First-principles data

rubidium copper rhodium fluoride (Rb$_2$Cu$_3$RhF$_{12}$) in R$\bar{3}$m by r2SCAN+U → energy above hull 21 meV/atom, density 4.10 g/cm³
K4RuH6 in R-3c by r2SCAN → volume 17.4 Å³ per atom
rubidium potassium indium chloride RbK2InCl6 in No. 146 by HSE06 → calculated band gap 5.33 eV
Sr2EuTaO6 in R-3 by r2SCAN → site moments (Eu) 5.92 μB
Sr$_4$P$_2$BrCl in P2/m by r2SCAN+rVV10 → bulk over shear modulus 1.57, longitudinal sound speed 4.25 km/s, transverse sound speed 2.50 km/s, mean sound speed 2.77 km/s, Debye temperature 264 K, minimum lattice thermal conductivity 0.53 W/(m K)
IrP$_2$O$_7$ in P$\bar{1}$ by r2SCAN → net moment 0.00 μB per atom
Sr2Pt3Ga4Al in P-4m2 by r2SCAN → states at Fermi level with spin-orbit coupling 0.44 per eV per atom
RbLiPbSe2 in C2/m by HSE06 → calculated band gap 2.06 eV
SrPd(SeO$_3$)$_2$ in C2/c by r2SCAN → mean Bader charge (Sr) 1.71 e, mean Bader charge (Pd) 0.91 e, mean Bader charge (Se) 2.02 e, mean Bader charge (O) -1.11 e
Bi2SeS2 in R-3m by r2SCAN+rVV10 → electron mass (in the ab plane) 0.16 m_e, electron mass (along c) 22 m_e
Pd2Pt2Cu in R-3m by r2SCAN → quadrupole coupling size (Cu) 1.55 MHz, highest NQR line (Cu) 0.777 MHz
Nb-Fe-Pd compound NbFePd6 in No. 123 by r2SCAN → energy of formation -0.31 eV per atom
intermetallic YMgInGa in Pmmm by r2SCAN → states at the Fermi level 0.29 per eV per atom
Sr2Ni2Cu in R-3m by r2SCAN+rVV10 → nearest neighbours (Ni–Cu) 2.39 Å, nearest neighbours (Sr–Ni) 2.74 Å
Zr$_4$SbAs$_2$P in P$\bar{6}$m2, 121Sb nuclear gamma resonance (NGR) spectrum by r2SCAN → isomer shift against InSb (Sb) 1.38 mm/s, quadrupole coupling (Sb) 1.36 mm/s, field gradient Vzz (Sb) -3.10 ×10²¹ V/m², field gradient's asymmetry (Sb) 0.00
intermetallic HfRhPdAl in F$\bar{4}$3m by r2SCAN → mean Bader basin volume (Hf) 12.4 Å³, mean Bader basin volume (Rh) 22.0 Å³, mean Bader basin volume (Pd) 20.2 Å³, mean Bader basin volume (Al) 8.7 Å³
barium palladium zinc germanide (Ba$_2$Pd$_4$ZnGe$_3$) in P$\bar{4}$m2 by r2SCAN → mean Bader charge (Ba) 1.27 e, mean Bader charge (Pd) -0.65 e, mean Bader charge (Zn) 0.25 e, mean Bader charge (Ge) -0.06 e
barium hexafluorohafnate in Cmme by r2SCAN → bulk over shear modulus 2.36, longitudinal sound speed 4.19 km/s, transverse sound speed 2.18 km/s, mean sound speed 2.44 km/s, Debye temperature 296 K, minimum lattice thermal conductivity 0.79 W/(m K)
BiNiPoO$_6$ in P$\bar{3}$1c by HSE06 → calculated band gap 0.22 eV
lanthanum nickel antimonide (La$_2$NiSb$_2$) in P6$_3$/mmc by r2SCAN+rVV10 → band centre from the Fermi level (filled shells, Sb 5s) -9.12 eV, electrons per atom (filled shells, Sb 5p) 3.7, band centre from the Fermi level (filled shells, Sb 5p) -2.34 eV
ScPd9Cu2 in P4/mmm by r2SCAN → mean Bader basin volume (Sc) 9.7 Å³, mean Bader basin volume (Pd) 16.0 Å³, mean Bader basin volume (Cu) 11.3 Å³
intermetallic CaCu$_3$Zn$_2$ in P6/mmm by r2SCAN → field gradient Vzz (Ca) 1.87 ×10²¹ V/m², field gradient's asymmetry (Ca) 0.00, quadrupole coupling size (Ca) 1.85 MHz, highest NQR line (Ca) 0.395 MHz, field gradient Vzz (Cu) 3.87 ×10²¹ V/m², field gradient's asymmetry (Cu) 0.47
VTe2 in P63/mmc by r2SCAN+rVV10 → electrons per atom (filled shells, V 3d) 3.9, band centre from the Fermi level (filled shells, V 3d) -1.80 eV, electrons per atom (filled shells, Te 5s) 1.9, band centre from the Fermi level (filled shells, Te 5s) -11.25 eV, electrons per atom (filled shells, Te 5p) 4.3, band centre from the Fermi level (filled shells, Te 5p) -2.90 eV
intermetallic CaLa$_6$Zn$_5$ in Cmmm by r2SCAN → electrons per atom (filled shells, La 5d) 2.7, band centre from the Fermi level (filled shells, La 5d) -1.36 eV, electrons per atom (filled shells, La 4f) 0.1, band centre from the Fermi level (filled shells, La 4f) -0.83 eV, electrons per atom (filled shells, Zn 3d) 9.9, band centre from the Fermi level (filled shells, Zn 3d) -7.06 eV